[r2SCAN+rVV10] clean Ge(001)-2×1, with its top layer of Si, reaction Ge2H6(g) → GeH3* + GeH3* (dissociative adsorption; the two halves go to facing atoms of two dimer rows) at whichever two nearby dimer atoms give the lowest path (bare Si and bare Si), 2.56 nm² cell (remark: this method missed its lab check on barriers; a state with two lone dangling bonds may have a lower, spin-polarized form): Ea (relative to the adsorbed state) = 0.58 eV, transition-state energy relative to the separated reactants = -0.11 eV, reverse barrier = 2.25 eV, overall energy barrier (largest rise from any state to a later one) = 0.58 eV
[rev-vdW-DF2//r2SCAN+rVV10] bare TiN(100) surface, reaction Hf(NMe2)4 → C8H23HfN4* + H* (by C-H scission, on the surface's metal atoms; Hf(NMe2)4 = tetrakis(dimethylamido)hafnium) at a full inhibitor layer of acetic acid (bound by AcOH → C2H3O2* + ½ H2; 5.6 per nm²), simulation cell cross-section 1.78 nm² (remark: not checked against measurements; from a constrained structure, not a true saddle; its electronic state is in doubt): activation energy Ea referenced to the adsorbed state = 3.23 eV
[RPBE//r2SCAN+rVV10] (0001)-oriented AlN whose top aluminum layer is 75% OH-capped and 25% H2O-capped, etch step *Al + *OH + HF(g) + NH3(g) → *Al-F + H2O(g) + NH3(g) (HF turning OH into H2O, with NH3 as the proton's relay), supercell cross-section 1.00 nm² (remark: not checked against measurements; a barrierless path may exist; a higher saddle may lie on the way; other bonds change too; the polar slab has an unscreened field; the saddle covers only a later part of the step; the surface is metastable, as it has a lower form): energy barrier measured from the path's initial state = 0.95 eV, transition-state energy relative to the separated reactants = 0.11 eV
[HSE06-D3(BJ)//r2SCAN+rVV10] α-cristobalite SiO2(101) with single silanols (one OH per surface Si) at 4.9 per nm², reaction Ta-O-H* + HfCl4 → Ta-O-HfCl3* + HCl (next cycle's ligand exchange; following O-H* + TaCl5 → O-TaCl4* + HCl and then O-TaCl4* + H2O → O-TaCl3(OH)* + HCl and then O-TaCl3(OH)* + H2O → O-TaCl2(OH)2* + HCl and then O-TaCl2(OH)2* + H2O → O-TaCl(OH)3* + HCl and then O-TaCl(OH)3* + H2O → O-Ta(OH)4* + HCl; the grafted Ta is bonded to one O and one OH of the surface), periodic surface cell, 1.63 nm² (remark: r2SCAN+rVV10 missed its lab check on barriers; a higher saddle may lie on the way): Ea (relative to the adsorbed state) = 1.13 eV, transition-state energy relative to the separated reactants = -1.04 eV, Ea,rev (from adsorbed products) = 0.20 eV, energetic span δE, max(Ej − Ei) with state j after state i, desorption included = 1.16 eV